r2SCAN+rVV10 on r2SCAN geometries run on an extra Co atom in amorphous As2Se3, charge +1, Fermi level at mid-gap, mean over cells' lowest sites (remark: not checked against measurements; a learned potential made the glass; the guest binds to a flaw of the glass in some cells) finished: E_sol (ref. bulk Co) = 0.12 eV, E_sol (ref. free Co atom) = -4.77 eV